At the r2SCAN on HSE06 geometries level, the point defect W_Zr in baddeleyite (zirconia) (charge -1, spin 3/2, about C1 symmetry, nucleus: Zr with 7 O at 2.05 to 2.27 Å, 3.18 Å from the atom with the most spin) (remark: hardly checked against measurements for such a metal; the isotropic part is numerically unsure by about 3 MHz; the isotropic part lacks core polarization; in a test radical the isotropic part was over 25% off the all-electron value) shows an isotropic ⁹¹Zr hyperfine coupling a of -2.89 MHz.

At the PBEsol on HSE06 geometries level, Al on Hf's site next to Ta on Hf's site in HfZrO4 (Pc) (polar orthorhombic phase, Hf and Zr in alternate (001) planes, charge -1, spin 1/2, about C1 symmetry, nucleus: Zr with 7 O at 2.02 to 2.31 Å, 3.43 Å from the atom with the most spin) (remark: hardly checked against measurements for such a metal; the isotropic part is numerically unsure by about 3 MHz; the isotropic part lacks core polarization) shows an isotropic ⁹¹Zr hyperfine coupling a of -5.80 MHz.